Relaxed structures from a DFT study of these cases:
- a Si dangling bond (backed by two Si and one O) with added SH near the interface of SiO2 on Si0.75Ge0.25(001) strained to Si
- a Si dangling bond (backed by two Si and one O) near the interface of SiO2 on Si0.75Ge0.25(001) strained to Si

They can include metastable forms and reference structures, such as a clean host or a free molecule. Learned potentials proposed many of the starting structures, and made any amorphous part.

A periodic cell (Ge20H6O69SSi113), relaxed in HSE06:
209
Lattice="10.8886 0 0 0 10.8886 0 0.5327 0.1803 30.2467" pbc="T T T"
O 2.857 8.202 0.168
O 8.327 2.737 0.26
Si 4.5 4.097 0.56
Si 1.707 7.093 0.583
Si 3.98 9.318 0.632
Si 7.274 1.569 0.769
Si 7.472 7.375 0.813
Si 9.166 9.094 0.765
Si 1.191 1.104 0.891
Si 9.402 3.844 0.854
Si 2.852 5.367 1.783
Si 0.122 8.174 1.963
Si 5.592 8.197 1.963
Si 2.873 10.877 2.027
Si 5.7 2.761 2.056
Si 8.299 5.528 2.05
Si 8.304 10.848 2.102
Si 10.87 2.585 2.212
Si 4.188 6.756 3.241
Si 4.228 1.413 3.341
Si 1.511 4.046 3.28
Si 6.97 4.146 3.441
Si 9.719 6.81 3.398
Si 1.467 9.525 3.366
Si 6.86 9.554 3.413
Si 9.55 1.297 3.574
Si 2.872 2.764 4.709
Ge 0.16 5.389 4.748
Si 2.866 8.146 4.661
Si 8.306 8.195 4.715
Si 8.265 2.761 4.834
Ge 5.506 5.456 4.758
Ge 0.113 10.829 4.836
Ge 5.514 10.909 4.798
Ge 1.519 1.394 6.147
Ge 1.533 6.816 6.139
Ge 6.945 6.842 6.141
Si 4.152 9.489 6.134
Ge 6.904 1.403 6.217
Si 4.175 4.079 6.167
Si 9.666 4.059 6.181
Si 9.609 9.483 6.197
Si 8.305 5.431 7.516
Si 11 8.15 7.528
Si 5.544 8.194 7.525
Si 2.844 10.866 7.524
Si 11.013 2.723 7.557
Si 5.525 2.761 7.567
Si 2.863 5.441 7.555
Si 8.291 10.883 7.558
Si 4.168 1.378 8.875
Si 9.636 1.372 8.917
Si 1.506 4.064 8.898
Si 6.948 4.085 8.894
Si 4.204 6.832 8.907
Si 9.645 6.794 8.878
Si 1.476 9.51 8.879
Si 6.912 9.532 8.897
Si 8.291 8.162 10.217
Si 2.872 2.736 10.272
Si 8.296 2.748 10.286
Ge 5.574 5.441 10.284
Ge 10.997 5.406 10.267
Si 2.849 8.202 10.267
Ge 5.52 10.912 10.266
Ge 10.995 10.858 10.287
Si 9.594 9.474 11.637
Ge 1.526 1.369 11.679
Ge 6.888 1.419 11.698
Si 4.216 4.069 11.683
Si 9.648 4.066 11.697
Ge 1.512 6.794 11.666
Ge 6.973 6.833 11.694
Si 4.158 9.57 11.676
Si 11.03 2.722 13.037
Si 10.937 8.11 12.998
Si 5.548 8.24 12.986
Si 8.224 10.823 12.975
Si 2.912 5.433 13.056
Si 8.331 5.432 13.088
Si 2.856 10.904 13.129
Si 5.531 2.787 13.152
Si 9.604 1.292 14.238
Si 1.419 9.434 14.311
Si 1.55 4.059 14.389
Si 4.262 6.891 14.36
Si 6.874 9.529 14.411
Si 4.178 1.425 14.547
Si 6.97 4.139 14.49
Si 9.644 6.806 14.479
Si 10.892 10.757 15.573
Si 8.369 2.655 15.68
Si 2.808 8.163 15.694
Ge 11.091 5.42 15.79
Ge 5.767 5.749 15.828
Si 8.265 8.22 15.78
Si 3.012 2.977 15.927
Ge 5.578 10.923 15.884
O 1.062 0.881 16.305
Si 10.074 3.626 16.948
Si 7.297 1.168 17.131
Si 4.199 4.606 17.06
Si 1.811 6.578 17.108
Si 3.966 9.618 17.083
Si 9.408 9.758 17.067
Si 0.8 2.016 17.429
O 2.307 2.63 17.423
Ge 6.945 7.182 17.483
O 3.021 5.607 17.63
O 8.365 10.91 17.619
H 3.036 10.542 17.787
O 5.017 3.977 18.317
H 9.644 4.007 18.304
O 6.799 2.019 18.43
O 1.095 7.22 18.419
O 9.987 8.965 18.379
Si 5.367 8.588 18.595
O 11.183 1.251 18.76
Si 6.318 3.418 19.081
O 7.55 4.48 19.104
O 9.59 6.434 19.188
Si 10.629 7.689 19.15
Si 8.014 6.025 19.366
O 5.971 9.877 19.434
O 4.799 7.561 19.747
Si 10.932 1.28 20.351
O 5.846 3.154 20.586
O 11.04 8.181 20.633
O 9.352 1.236 20.75
O 0.702 2.644 20.871
Si 5.669 10.447 20.924
O 4.672 0.823 20.958
O 7.749 6.288 20.956
O 0.711 10.815 20.954
O 3.275 2.991 21.264
Si 4.598 7.716 21.35
Si 4.736 2.364 21.446
O 1.621 5.012 21.593
Si 10.943 9.478 21.593
O 7.06 10.937 21.557
O 3.069 7.318 21.678
Si 1.795 3.394 21.78
O 4.955 9.247 21.752
Si 8.61 0.296 21.853
O 9.368 9.757 21.856
O 5.558 6.739 22.192
Si 7.031 6.126 22.403
Si 2.362 6.125 22.503
O 6.954 4.585 22.909
O 5.262 2.498 22.969
O 0.797 9.199 22.988
O 8.746 0.983 23.3
O 1.497 2.902 23.284
O 3.518 5.309 23.284
O 1.383 6.74 23.619
O 7.768 6.984 23.56
Si 6.194 3.492 23.843
H 1.872 3.375 24.032
Si 0.705 8.098 24.162
O 10.07 7.761 24.488
O 7.219 2.581 24.698
Si 8.128 1.243 24.761
Si 3.905 5.164 24.832
O 5.252 4.288 24.89
Si 8.63 7.224 24.905
O 7.256 10.832 25.215
O 2.62 4.396 25.468
O 4.138 6.603 25.511
O 1.418 8.658 25.479
O 8.755 5.803 25.69
O 9.377 1.498 25.761
O 7.996 8.361 25.877
O 5.49 8.858 25.965
Si 6.945 9.557 26.174
H 2.866 10.618 26.154
O 0.873 2.657 26.434
Si 4.606 7.666 26.635
Si 2.183 9.429 26.674
Si 2.115 3.63 26.802
Si 10.247 2.251 26.888
O 9.487 3.658 27.224
Si 9.083 5.24 27.172
O 3.412 2.798 27.278
O 3.291 8.377 27.265
O 5.622 4.141 27.599
O 10.321 6.131 27.75
O 5.475 6.825 27.727
O 6.998 10.125 27.698
O 1.645 4.766 27.85
O 1.108 9.909 27.795
O 5.481 1.404 27.866
O 10.418 1.178 28.115
Si 4.793 2.845 28.105
O 7.776 5.491 28.083
Si 6.185 5.485 28.311
Si 6.214 0.224 28.714
Si 0.601 5.618 28.748
Si 11.042 10.722 28.813
O 9.902 9.733 29.419
O 1.45 6.782 29.47
H 0.82 2.839 29.578
H 7.742 7.317 29.626
O 5.136 10.237 29.554
O 7.25 0.96 29.702
O 4.67 3.084 29.715
S 2.138 2.867 29.816
O 10.701 4.735 29.847
O 5.859 5.387 29.904
O 0.973 0.206 30.164
